Computed values

r²SCAN-D4/SMD//B3LYP-D4 run on the aqueous oxidation of the Si-P bond of Si(OH)3-PH2 (a cluster model of phosphorus-doped silicon) by HO2⁻, 3 further explicit waters, etchant at 1 mol/L, multistep oxidation (remark: this method missed its lab check) finished: free energy of the product complex with respect to the isolated reactants at 25 °C = -423.4 kJ mol⁻¹
ωB97M-V/C-PCM//B3LYP-D4 run on NH3-aided breaking of the Si-Si bond by H2O under aqueous conditions in silicon modeled as the cluster SiHF2-SiH3, 3 further explicit waters, etchant at 1 mol/L, associative path (remark: this method missed its lab check) finished: free energy of the product complex with respect to the isolated reactants at 25 °C = -137.7 kJ mol⁻¹